DFT results

Crystal & Symmetry & System & Method & Remark & Result \\
\hline
hydroxylated (101) face of α-cristobalite SiO$_{2}$ with 4.9 OH nm⁻² present as single silanols & - & band of the Si-O stretch of OH bonded to Si (one mode per cell) at the reacting site after the step O-HfCl3* + MeOH → O-HfCl2(OMe)* + HCl (earlier: HfCl4 binds at O-H and loses Cl as HCl), in-plane cell area of 1.6 nm² & rev-vdW-DF2 & not checked against measurements; the product may have lower forms & infrared intensity per cell for polarization perpendicular to the surface 51 km/mol \\
amorphous In-Ga-Zn oxide (In:Ga:Zn = 1:3:6) & - & O atom (of a hydroxyl; neighbours Zn at 1.96 Å (which has 5 O), Ga at 2.07 Å (4 O), Zn at 2.09 Å (4 O); H at 0.995 Å; 1.0 Å from the defect) at interstitial H (charge -1; as a hydroxyl; nearest metals Zn at 2.4 Å, In at 2.6 Å, Ga at 2.6 Å, Ga at 2.6 Å and Zn at 2.7 Å) & LAK ΔSCF on r²SCAN geometries & a learned potential made the glass; metals trap two of the electrons, and in HSE06 such forms are almost never as stable as charge +1; without the cell's charged background, about 0.2 eV higher per unit of positive charge & O 1s XPS binding energy shift vs. the mean over O atoms in the defect-free film 0.94 eV \\
a free-standing (001) film of 6 cation layers cut from monoclinic (P21/c) HfO2 & - & 2×1 cell, bare, doped with 1 Ta for Hf and 1 N for O per 53 Å² cell, dopants in the outermost cation layer & r²SCAN+rVV10 & this method missed its lab check & segregation energy relative to the film centre, negative if favourable -0.651 eV per Ta \\
amorphous In-Ga-Zn oxide (In:Ga:Zn = 1:4:1) & - & O atom (bonded to 2 Ga and 1 Zn; 3.80 Å from the defect) at interstitial H (charge +1; as a hydroxyl; nearest metals Zn at 2.5 Å, Ga at 2.6 Å, In at 2.6 Å, Ga at 2.8 Å and Ga at 2.8 Å) & r2SCAN meta-GGA & not checked against measurements; a learned potential made the glass; includes a lasting rearrangement of the glass; without the cell's charged background, about 0.2 eV higher per unit of positive charge; with the core hole its sign may differ & O 1s binding energy shift without final-state effects, relative to the O average in the defect-free film -0.22 eV; defect-induced initial-state shift in the O 1s binding energy of the same atom 0.12 eV \\
the reaction CH3CHCCHCCHCH* → CH3CCCHCCHCH* + H* on Co/Si-terminated CoSi2(110) & - & - & rev-vdW-DF2 & this method missed its lab check & activation barrier relative to the adsorbed reactant 1.19 eV \\
hexagonal cobalt & P6$_{3}$/mmc & [0001] step on the (10$\bar{1}$0) surface, vicinal surface: (6$\bar{1}$$\bar{5}$0), unreconstructed, step height: one layer, terrace width: 13.5 Å, terrace termination: short d$_{12}$, edge termination: 2nd lowest PBEsol energy, min. CN: 5 (Co) & GGA-PBEsol & - & step relaxation energy per period (unrelaxed minus relaxed) 126 meV; number of missing neighbors within 2.92 Å per step period, in excess of those of the terraces 5; period along the step edge 3.96 angstrom; height of the surface step 2.13 angstrom \\
amorphous-phase Hf$_{2}$Si$_{2}$O$_{5}$N$_{2}$ & - & reaction Si-O + HCl → Si-Cl + H-O of one molecule with one Si-O bond, representative scissile bond of 1.67 Å, attacked Si center bearing 2 O and 2 N, departing O 2-fold coordinated by Si with a bond angle of 129° & transition-state theory on r²SCAN+rVV10 & not checked against measurements; a learned potential made the glass; other bonds change too; the highest of 2 saddles; rough, as the saddle's unstable mode wasn't resolved; no tunnelling or back reaction & base-10 logarithm of the ZPE-inclusive rate prefactor in s⁻¹ at 25 °C 11.9; base-10 logarithm of the ZPE-inclusive rate prefactor in s⁻¹ at 400 °C 12.3; base-10 logarithm of the ZPE-inclusive rate prefactor in s⁻¹ at 900 °C 12.4 \\
Si(100)-(2×1), with one OH and one H on each dimer, and every OH on the same side of the row & - & Al atom (bonded to C and 2 Cl, and to O of the surface) of intact adsorbed AlMeCl2, coverage 0.85 per nm² & r²SCAN+rVV10 & the surface is metastable, as it has a lower form & Al–C bond length 1.93 angstrom; shortest Al–Cl bond 2.14 angstrom; d$_{max}$(Al–Cl) 2.17 angstrom; aluminum–oxygen bond distance to the surface 1.86 angstrom; Δz above the uppermost heavy atom of the adsorbate-free surface 1.4 angstrom \\
amorphous indium-gallium oxide (1:2 In:Ga) & - & Ga atom (neighbours O at 1.87, 1.90, 1.93, 2.01 and 2.01 Å; nearest metal Ga at 2.80 Å; 2.31 Å from the defect) at interstitial H (charge +1; as a hydroxyl; nearest metals Ga at 2.3 Å, In at 2.7 Å, Ga at 3.1 Å, In at 3.3 Å and Ga at 3.3 Å) & HSE06 on r²SCAN geometries & such values missed their lab check; a learned potential made the glass & C_Q (e²qQ/h) of ⁷¹Ga -20.8 MHz; η$_{Q}$ 0.61 \\
amorphous indium-gallium oxide (2:1 In:Ga) & - & O atom (bonded to 3 In and 1 Ga; 3.42 Å from the defect) at an O vacancy holding one H (charge +1; as H on metal; the missing O was bonded to 4 In; nearest metals In at 2.1 Å, In at 2.1 Å, In at 2.4 Å, In at 2.5 Å and Ga at 3.4 Å) & r2SCAN meta-GGA & not checked against measurements; a learned potential made the glass; without the cell's charged background, about 0.2 eV higher per unit of positive charge; with the core hole its sign may differ & O 1s binding energy shift without final-state effects, relative to the O average in the defect-free film 0.09 eV; defect-induced initial-state shift in the O 1s binding energy of the same atom 0.05 eV \\
beta-silicon carbide & - & complex of a vacant Si site and B at the Si position, 3C polytype, charge -1, spin 1, about Cs symmetry, nucleus: Si with 4 C at 1.84 to 1.90 Å, 3.73 Å from the atom with the most spin, mean of 2 alike & r²SCAN on HSE06 geometries & the ground state is unsure; may be spin-contaminated; the isotropic part lacks core polarization & ²⁹Si Fermi contact term 14.8 MHz; axial component b of the ²⁹Si hyperfine tensor (A∥ = a + 2b) 0.37 MHz \\
Y on W's site in amorphous W36Si14N50 & - & mean over sites & RPBE on r²SCAN geometries & not checked against measurements; a learned potential made the glass; only 1 site gave a value; sites were chosen for an easy hop of the host's atom & impurity–vacancy binding energy with a neighboring V_W (positive values mean attraction) 0.95 eV; E$_{a}$(vacancy hop) − E$_{a}$(W self-hop), from barrier difference minus vacancy binding -0.65 eV \\
Si-Br bond cleavage in SiH$_{2}$(SiH$_{3}$)-Br (cluster model of halogen-etched Si) by aqueous HF$_{2}$⁻ & - & 3 additional explicit water molecules, 1 M etchant, associative mechanism & LC-ωPBE-D3(BJ)/SMD//B3LYP-D4 & this method missed its lab check; the change with temperature is unreliable; rough, as its top isn't a saddle & decadic logarithm of the Eyring–Polanyi rate per bond in s⁻¹ at 80 °C with etchant at 1 mol dm⁻³ 7.4 \\
polar Pca2₁ Hf$_{0.5}$Zr$_{0.5}$O$_{2}$ with cation-site fractions of 6.25% Ge and 6.25% Ti & - & zero external stress, single Hf$_{14}$Zr$_{14}$Ge$_{2}$Ti$_{2}$O$_{64}$ SQS cell, concerted ferroelectric switching by O migration across the cation layers via Pbcm & HSE06 on r²SCAN+rVV10 geometries & not checked against measurements & energy barrier for polarization reversal 180.4 meV per formula unit \\
unpassivated clean InAs(110) surface & - & neutral Se atom on As's site, A = 1.57 nm² per surface cell & rev-vdW-DF2//r²SCAN+rVV10 & r2SCAN+rVV10 missed its lab check; may include the trapping of the dopant's carrier & ΔE$_{seg}$ from layer 6 to the surface layer, negative when the atom prefers the surface layer -0.37 eV; 6th-to-2nd-layer segregation energy, negative when segregation is favoured -0.02 eV; 6th-to-3rd-layer segregation energy, negative when segregation is favoured 0.09 eV; segregation energy from the sixth to the fourth atomic layer, negative if favourable 0.00 eV \\
non-crystalline In–Ga–Zn oxide with [In]:[Ga]:[Zn] = 5:1:3 & - & O atom (bonded to 4 In; 3.09 Å from the defect) at an O vacancy holding two H (charge 0; as two H on metals; the missing O was bonded to 2 In and 2 Zn; nearest metals In at 2.1 Å, Zn at 2.3 Å, In at 2.4 Å, Zn at 2.6 Å and Zn at 3.7 Å) & HSE06 on r²SCAN geometries & such values missed their lab check; a learned potential made the glass & ¹⁷O quadrupole coupling C_Q (eQV_zz/h) -2.11 MHz \\
N$_{2}$H$_{4}$ adsorbed on the clean Ta(110) surface & - & non-dissociative adsorption, θ = 0.81 nm⁻² & RPBE & - & shortest bond from adsorbate N to surface Ta 2.40 angstrom \\
orthorhombic titanium disilicide & Cmcm & vacancy-mediated migration of Ca, substituting for Si, with an Si vacancy partner, cell setting a < c < b & PBEsol on r²SCAN geometries & not checked against measurements & binding energy of the solute–vacancy pair (positive values mean binding) 1.43 eV \\
association complex formed by HfI$_{4}$ and In(CH$_{3}$)$_{3}$ in the gas phase before they exchange ligands to yield Hf(CH$_{3}$)I$_{3}$ and In(CH$_{3}$)$_{2}$I & - & singlet state & ωB97X-D3(BJ) & - & separation of the indium and iodine atoms between which the reaction forms a bond 2.81 angstrom; Mayer bond index of the In-I bond that the reaction creates 0.53 \\
bare α-Al2O3(1-102) & - & O atom (in C5H7O2; bonded to C, and to Al of the surface; accepting an H bond from O; one of 2 alike) of reacted acetylacetone (enol) (split into C5H7O2 (on Al) and H (on O)), coverage 0.82 per nm² & r²SCAN+rVV10 & other products may be lower & O–C bond length 1.29 angstrom; oxygen–aluminum bond distance to the surface 1.85 angstrom; accepted H-bond length (H···acceptor, O donor) 2.09 angstrom; Δz above the uppermost heavy atom of the adsorbate-free surface 1.5 angstrom \\
reaction Ni(CH2CHCH2)2(g) + 2 SiH3N(CH3)2(g) → NiSi2(s) + CH3CHCH2(g) + 2 HN(CH3)2(g) + CH2CCH2(g) + 2 H2(g) & - & - & RPBE//rev-vdW-DF2 & this method missed its lab check, putting depositions too far uphill & ΔE$_{elec}$ of reaction -0.71 eV; ΔG$_{rxn}$ (200 °C, each gas at 1 bar) -2.57 eV; ΔG$_{rxn}$ (300 °C, each gas at 1 bar) -2.96 eV; ΔG$_{rxn}$ (400 °C, each gas at 1 bar) -3.34 eV \\
amorphous Ga-Zn oxide (Ga:Zn = 1:2) & - & Zn atom (bonded to 5 O; to 4 O without the defect; 3.69 Å from the defect) at an O vacancy (charge 0; the missing O was bonded to 3 Ga; nearest metals Ga at 1.4 Å, Ga at 1.7 Å, Ga at 2.4 Å, Zn at 3.4 Å and Zn at 3.7 Å) & HSE06 on r²SCAN geometries & such values missed their lab check; a learned potential made the glass; includes a lasting rearrangement of the glass & nuclear quadrupole coupling constant C_Q of ⁶⁷Zn -16.1 MHz \\
ordered Hf$_{0.5}$Zr$_{0.5}$O$_{2}$ & Pc & complex of the H interstitial and C at the O position, at an O site coordinated by 2 Hf and 1 Zr (mean distance 2.11 Å), magnetic moment 1 μB in charge state +2 and 0 μB in charge state +1, metastable configuration in charge state +1 & HSE06 hybrid DFT & it has rearranged away from the named sites; one charge is never the lowest (negative U) & generalised configuration coordinate offset ΔQ between the +2 and +1 charge states 2.12 amu^½ Å; max. atomic displacement, +2/+1 0.22 angstrom \\
free-standing (010)-oriented film of polar orthorhombic HfO$_{2}$ (Pmn21, 6 cation layers thick) & - & Miller indices referred to a 3.4 × 5.1 × 3.8 Å cell, 2 H$_{2}$O adsorbed per 26 Å² surface cell on each side & one-shot HSE06 on r²SCAN+rVV10 orbitals and geometries & not checked against measurements & relative energy ΔE taking the bulk m-phase (P21/c) and isolated H$_{2}$O at 0 K as zero 175.0 meV per cation; E(parent bulk) − E(monoclinic P21/c bulk) 136.2 meV per cation \\